Computed values

Task: estimate the B2GP-PLYP-D3(BJ)//ωB97X-D3(BJ) result for the gas-phase dissociation GeMeBr3 → GeMeBr2 + Br (remark: not checked against measurements).
Answer: bond cleavage energy at 0 K 3.36 eV

Q: What does B2GP-PLYP-D3(BJ)//ωB97X-D3(BJ) give for the gas-phase dissociation Ni(CO)2(NMe3) → Ni(CO)(NMe3) + CO (remark: not checked against measurements)?
A: The bond cleavage energy at 0 K is 1.43 eV.

Task: estimate the ωB97M-V//ωB97X-D3(BJ) result for the gas-phase dissociation RhCp(OH2) → RhCp + H2O (remark: not checked against measurements).
Answer: bond cleavage energy at 0 K 0.53 eV

Task: estimate the ωB97M-V//ωB97X-D3(BJ) result for the reaction SiH(NH2)(g) → SiH(g) + NH2(g) (remark: not checked against measurements).
Answer: bond cleavage energy at 0 K 4.58 eV

Task: estimate the CCSD(T)//ωB97X-D3(BJ) result for the reaction CClI3(g) → CClI2(g) + I(g) (remark: not checked against measurements).
Answer: bond cleavage energy at 0 K 1.58 eV

Task: estimate the B2GP-PLYP-D3(BJ)//ωB97X-D3(BJ) result for the reaction C2H5Cl(g) → CH3CHCl(g) + H(g) (parent molecule: chloroethane) (remark: not checked against measurements).
Answer: bond cleavage energy at 0 K 4.03 eV

Q: What does PBE0-D3(BJ)//ωB97X-D3(BJ) give for the gas-phase dissociation Zn(Me-amd) → Zn + Me-amd (Me-amd: N,N'-dimethylacetamidinato) (remark: not checked against measurements)?
A: The bond cleavage energy at 0 K is 1.16 eV.

Q: What does B2GP-PLYP-D3(BJ)//ωB97X-D3(BJ) give for the reaction GaCl2I(g) → GaClI(g) + Cl(g) (remark: not checked against measurements)?
A: The bond cleavage energy at 0 K is 4.01 eV.

Q: What does B2GP-PLYP-D3(BJ)//ωB97X-D3(BJ) give for the gas-phase dissociation Pt(MeCp)Me2 → Pt(MeCp)Me + CH3 (remark: not checked against measurements; a ground state's spin is unsure)?
A: The bond cleavage energy at 0 K is 2.44 eV.

Q: What does r2SCAN-D4//ωB97X-D3(BJ) give for the gas-phase dissociation Si(OH)(OtBu)3 → Si(OH)(OtBu)2 + OtBu (remark: not checked against measurements)?
A: The bond cleavage energy at 0 K is 5.08 eV.

Q: What does PBE0-D3(BJ)//ωB97X-D3(BJ) give for the reaction SiCl2(CO)(g) → SiCl2(g) + CO(g) (remark: not checked against measurements)?
A: The bond cleavage energy at 0 K is 0.11 eV.

Q: What does PBE0-D3(BJ)//ωB97X-D3(BJ) give for the gas-phase dissociation HfO(OH)2 → Hf(OH)2 + O (remark: not checked against measurements)?
A: The bond cleavage energy at 0 K is 6.90 eV.